First-principles data

Q: What does AM05 give for Ti₂MgC(11-20) surface (No. 166) (slab thickness = 6.1 Å) (remark: doubtful: it includes the strain energy of another functional's geometry)?
A: The specific surface energy is 2.35 J/m2.

Q: What does PET-OMAD-S (machine-learned potential) give for BiLaTe(100) surface (No. 62) (slab thickness = 4.0 Å)?
A: The specific surface energy is 0.77 J/m2.

Q: What does DFT (PBEsol) give for In₃Ag(11-20) surface (No. 187) (slab thickness = 6.5 Å) (remark: doubtful: the cells may differ in a second way, such as a distortion that only some of them made, so their differences needn't come from the stated change)?
A: The specific surface energy is 0.47 J/m2.

Q: What does MACE-MPA-0 (machine-learned potential) give for Ga₂In₃As₅(100) surface (No. 5) (slab thickness = 9.4 Å)?
A: The specific surface energy is 0.74 J/m2.

Q: What does PET-OMat-S (machine-learned potential) give for the (10-10) surface of Y3MnAl3Si2 (P-62m) (11.8 Å film) (remark: not the ground state)?
A: The specific surface energy is 1.28 J/m2.

Task: estimate the HSE06 hybrid DFT result for Pt₅W(010) surface (No. 65) (slab thickness = 5.9 Å) (remark: doubtful: it includes the strain energy of another functional's geometry).
Answer: specific surface energy 1.78 J/m2

Q: What does PET-OMat-S (machine-learned potential) give for ZnMn₂C(11-20) surface (No. 166) (slab thickness = 8.4 Å)?
A: The specific surface energy is 2.01 J/m2.

Q: What does SevenNet-0 (machine-learned potential) give for CdS(11-20) surface (No. 160) (slab thickness = 8.2 Å)?
A: The specific surface energy is 0.34 J/m2.

Task: estimate the DFT (PBEsol) result for the (10-10) surface of Sc2C (P-3m1) (8.5 Å film) (remark: doubtful: the cells may differ in a second way, such as a distortion that only some of them made, so their differences needn't come from the stated change).
Answer: specific surface energy 1.65 J/m2

Task: estimate the MACE-MPA-0 (machine-learned potential) result for In₅NiCo₄(110) surface (No. 123) (slab thickness = 4.4 Å).
Answer: specific surface energy 0.95 J/m2

Task: estimate the optB88-vdW result for the (100) surface of Nb8Mn (I4/mmm) (4.8 Å film) (remark: doubtful: it includes the strain energy of another functional's geometry).
Answer: specific surface energy 2.58 J/m2

Q: What does PET-OMat-S (machine-learned potential) give for Ni₄Pt₄CoFe(110) surface (No. 99) (slab thickness = 5.6 Å)?
A: The specific surface energy is 2.18 J/m2.